Computed values

We ran HSE12+SOC on MgBa$_3$Ge$_2$ (010) in Ibam (23.0 Å thick layer) and found that its electron affinity is 1.6 eV.

We ran DFT (r2SCAN) on TiPt2Ga in P63/mmc and found that its density of states within about 0.2 eV of the Fermi level is 0.477 states/eV per atom.

When the (11-20) surface of Co2PdNi4 in R-3m (5.0 Å film) is calculated with DFT (PBEsol), the surface energy is 2.4 J/m2.

We ran DFT (r2SCAN) on MnSn4Se5 in I4 and found that its electron effective mass is 0.24 m_e.

We ran hybrid DFT (HSE06) on the point defect Li$_{\mathrm{Ga}}$ (3-fold site) in Ga$_3$Mo in P4$_2$/mnm (on 1 of 24 sublattice sites) and found that its calculated widest gap near the Fermi level is 0.321 eV and its calculated gap between filled and empty levels is 0.321 eV.

We ran DFT (r2SCAN) on Pt$_6$NbTa$_2$W$_3$ in C2/m and found that its mean distance from Nb to its 12 nearest neighbours is 2.814 Å and its mean distance from Ta to its 12 nearest neighbours is 2.814 Å.

When the point defect Tl$_{\mathrm{Al}}$ in AlAg$_4$La$_5$ in P4/mmm (on 1 of 4 sublattice sites) is calculated with DFT (r2SCAN), the substitution energy is -0.2 eV.

When Ga2S2Se in I41md is calculated with PET-OMat-S (machine-learned potential), the elastic constant C44 is 21.01 GPa, the Poisson's ratio (Hill average) is 0.195, the longitudinal speed of sound in a polycrystal is 3.761 km/s, the transverse speed of sound in a polycrystal is 2.316 km/s and the elastic Debye temperature is 257.0 K.

We ran BEEF-vdW on B substituting for Zn in Ba2ZnO3 in C2/c (1 in 4) (remark: doubtful: it includes the strain energy of another functional's geometry) and found that its substitution energy is 0.1 eV.

When MgK$_2$H$_4$ (100) in I4/mmm (10.0 Å thick layer) is calculated with r2SCAN+rVV10, the electron affinity is 0.6 eV.

We ran DFT (PBEsol) on the point defect Cd$_{\mathrm{Ga}}$ in GaRu$_4$Sc$_5$ in P4/mmm (on 1 of 4 sublattice sites) and found that its density of states within about 0.4 eV of the Fermi level is 0.704 states/eV per atom.

We ran HSEsol on the point defect N$_{\mathrm{O}}$ in a sheet of TeO$_3$ (on 1 of 24 sublattice sites) and found that its electron affinity is 6.6 eV.

We ran DFT (r2SCAN) on the point defect Ni$_{\mathrm{Co}}$ in Pt$_4$CoFe$_5$ in Pmmm (on 1 of 4 sublattice sites) and found that its substitution energy is -0.2 eV.

We ran HSE06+D3 on a 2D sheet of MoWS$_3$Se in P2/m (number of layers: 1) and found that its mean distance to the nearest neighbour is 2.406 Å, its height between the outermost atoms is 3.260 Å, its lattice constant a is 3.172 Å and its lattice constant b is 5.494 Å.

When Mo$_{11}$Ti in Cmmm is calculated with EAM (force field), the lowest optical phonon at the zone centre (negative if imaginary) is 137.5 cm⁻¹.

When the point defect Ca$_{\mathrm{Mg}}$[0] (14-fold site) in Al$_4$Mg$_8$Ca in C2/m (periodic cell with 26 atoms) is calculated with DFT-LDA, the density of states within about 0.4 eV of the Fermi level is 0.401 states/eV per atom.

When TlBaAs (11-20) in P3m1 (11.5 Å thick layer) is calculated with hybrid DFT (HSE06), the ionization potential is 3.6 eV.

We ran DFT (PBEsol) on the point defect Mo$_{\mathrm{Ti}}$[0] in Co$_6$MoTi in Pmm2 (periodic cell with 32 atoms) and found that its density of states within about 0.4 eV of the Fermi level is 1.212 states/eV per atom, its spin polarisation near the Fermi level is -8.38 %, its net spin moment of the cell is 8.949 μB and its largest spin moment on one atom is 0.617 μB.

We ran DFT (r2SCAN) on Pb substituting for Ga in AuGa in Pnma (1 in 16) and found that its density of states within about 0.4 eV of the Fermi level is 0.271 states/eV per atom.

We ran DFT (r2SCAN) on AlZn$_2$PdPt$_2$Ti$_3$ (010) in Amm2 (19.3 Å thick layer) and found that its mean distance to the nearest neighbour is 2.621 Å, its distance between the film's outermost nuclei is 17.53 Å and its shortest distance between two atoms is 2.520 Å.

We ran DFT (r2SCAN) on Pd$_2$ZrSi$_2$ (010) in Cmc2$_1$ (22.4 Å thick layer) and found that its mean distance to the nearest neighbour is 2.447 Å, its distance between the film's outermost nuclei is 21.33 Å and its shortest distance between two atoms is 2.310 Å.

When Cu$_2$PtCo (110) in P4mm (3.8 Å thick layer) is calculated with DFT (r2SCAN), the density of states within about 0.2 eV of the Fermi level is 0.622 states/eV per atom and the largest spin moment on one atom is 2.145 μB.

When diamond cubic Si (311) (9.8 Å thick hydrogen-passivated film) is calculated with LAK, the ionization potential is 5.3 eV.

When a 2D sheet of TiS$_2$I$_2$ in P-1 (number of layers: 1) is calculated with DFT (r2SCAN), the ionization potential is 6.1 eV.